Simulation summary

Ru$_3$Pt (100) (No. 44), 5.4 Å thick film by GGA-PBEsol -> specific surface energy 3.3 J/m²
NaLuO$_2$ (001) (No. 141), 7.5 Å thick film by GGA-PBE -> specific surface energy 0.8 J/m²
K (001) (No. 229), 7.8 Å thick film by r²SCAN -> specific surface energy 0.1 J/m²; vs observed: K (bcc, Im-3m): mean surface energy = 0.149 J/m²
LiNiOS (P3m1), (11-20) surface, 4.5 Å film by r²SCAN+rVV10 -> specific surface energy 1.0 J/m²
RuGe (110) (No. 221), 8.5 Å thick film by GGA-PBEsol -> specific surface energy 1.6 J/m²
AgTaS$_3$ (110) (No. 63), 6.6 Å thick film by PET-OMat-S (machine-learned potential) -> specific surface energy 0.6 J/m²
ZrGa3 (I4/mmm), (100) surface, 5.8 Å film by vdW-DF-cx (remark: doubtful: it includes the strain energy of another functional's geometry) -> specific surface energy 1.8 J/m²
L10 NiFe (110), 8.7 Å thick film by PET-OMat-S (machine-learned potential) -> specific surface energy 2.5 J/m²
RuCo$_5$ (001) (No. 10), 12.4 Å thick film by GGA-PBE -> specific surface energy 2.2 J/m²
NiCu (11-20) (No. 187), 4.9 Å thick film by GGA-PBEsol -> specific surface energy 2.4 J/m²
MoSn$_2$ (0001) (No. 180), 9.9 Å thick film by LDA (remark: doubtful: it includes the strain energy of another functional's geometry) -> specific surface energy 1.4 J/m²
CoB (001) (No. 62), 5.8 Å thick film by GGA-PBEsol -> specific surface energy 3.6 J/m²
Sc2Ni2Sn (P4/mbm), (100) surface, 10.5 Å film by r²SCAN (remark: doubtful: it includes the strain energy of another functional's geometry) -> specific surface energy 1.5 J/m²
MoP (P-6m2), (11-20) surface, 9.6 Å film by LDA -> specific surface energy 2.8 J/m²
ordered Hf$_{0.75}$Ti$_{0.25}$O$_2$ (001) (No. 71), 10.1 Å thick film by optB88-vdW (remark: doubtful: it includes the strain energy of another functional's geometry) -> specific surface energy 1.3 J/m²
LiCuS (11-20) (No. 194), 5.8 Å thick film by SevenNet-0 (machine-learned potential) -> specific surface energy 0.4 J/m²